hydroxylated α-cristobalite SiO$_{2}$(101) (single silanols, 4.9 OH/nm²), band of the bend of OH bonded to Si (mixed with the Si-O stretch of OH bonded to Si; the 2nd highest in wavenumber of 3 such; one mode per cell) at the reacting site before the step Zr-O-H* + HfCl4 → Zr-O-HfCl3* + HCl (earlier: ZrCl4 binds at O-H and loses Cl as HCl, then H2O replaces the grafted group's Cl with OH, releasing HCl (three times)), 1.6 nm² surface cell / r2SCAN+rVV10 / share of the named motion in the band 51 %